First-principles data

GGA-PBEsol run on BaGaPO [No. 156] finished: hole mass (harmonic mean over directions) = 0.237 m_e, shear modulus (Hill average) = 31.19 GPa, Young's modulus (Hill average) = 80.99 GPa, elastic constant C11 = 120.2 GPa, elastic constant C12 = 44.13 GPa
TPSS run on Rb2AuI [No. 166] (remark: doubtful) finished: hole mass (harmonic mean over directions) = 4.366 m_e
BEEF-vdW run on BeZnGe2N4 [I-4] finished: hole mass (harmonic mean over directions) = 0.503 m_e
GGA-PBEsol run on ordered ZnTe0.25Se0.75 [No. 8] finished: hole mass (harmonic mean over directions) = 0.333 m_e, shear modulus (Hill average) = 9.41 GPa, Young's modulus (Hill average) = 25.44 GPa, highest zone-centre vibration of the computed cell = 250.3 cm⁻¹, energy of mixing from ZnSe and ZnTe in the I4/m structure = 11.69 meV/atom, Poisson's ratio (Hill average) = 0.351
r²SCAN run on ordered Sr0.75Ca0.25Se [No. 65] finished: hole mass (harmonic mean over directions) = 0.457 m_e, highest zone-centre vibration of the computed cell = 200.3 cm⁻¹
r2SCAN+rVV10 run on barium aluminum tantalate [No. 225] (remark: doubtful) finished: hole mass (harmonic mean over directions) = 1.216 m_e
GGA-PBEsol run on Ca2Mg2PAsI2 [No. 10] finished: hole mass (harmonic mean over directions) = 0.354 m_e, shear modulus (Hill average) = 23.77 GPa, Young's modulus (Hill average) = 58.78 GPa, highest zone-centre vibration of the computed cell = 321.2 cm⁻¹, Poisson's ratio (Hill average) = 0.237, longitudinal speed of sound in a polycrystal = 4.288 km/s
r²SCAN run on Ag2GaBS4 [No. 82] finished: hole mass (harmonic mean over directions) = 0.847 m_e